Simulation summary

diamond cubic silicon, substitutional In complexed with substitutional Sn (In_{Si}–Sn_{Si}), charge 0, spin 1/2, about C3v symmetry, nucleus: Si with 4 Si at 2.35 to 2.36 Å, 5.86 Å from the atom with the most spin, mean of 3 alike by r2SCAN on HSE06 geometries -> net spin on the atom (in its Voronoi cell) 0.015 electrons
m-hafnium dioxide, substitutional Mo on the Hf site (Mo_{Hf}), charge +1, spin 1/2, about C1 symmetry, nucleus: Hf with 7 O at 2.03 to 2.24 Å, 3.29 Å from the atom with the most spin by PBEsol on HSE06 geometries -> net spin on the atom (in its Voronoi cell) 0.002 electrons
4H-SiC in P63mc, interstitial N next to interstitial N, 4H polytype, charge -1, spin 1/2, about C1 symmetry, nucleus: Si with 4 C at 1.90 to 1.99 Å and 1 N at 1.97 Å, 1.97 Å from the atom with the most spin by HSE (remark: this charge is never the stable one) -> net spin on the atom (in its Voronoi cell) 0.010 electrons, net s spin on the atom (in its PAW sphere) -0.002 electrons, net d spin on the atom (in its PAW sphere) 0.010 electrons